Simulation summary

When AlEuIn6Pt2 (I4/mmm, tetragonal) is calculated with PBE+U, the mean atomic volume is 23.6 Å³ per atom.
We ran MACE-MPA-0 (machine-learned potential) on Ba2NbO6Ru (P4/mmm, tetragonal) and found that its mean atomic volume is 14.0 Å³ per atom.
We ran r2SCAN meta-GGA on AgAlCo (I4mm, tetragonal) (+1.6% uniaxial strain along [001], other dimensions held) and found that its mean carrier speed at the Fermi energy is 4.652 10⁵ m/s.
When FeCoNiPt (P4/mmm) is calculated with EAM (force field), the wavenumber of the lowest-lying optical phonon at the Brillouin zone centre (negative if imaginary) is 94.73 1/cm.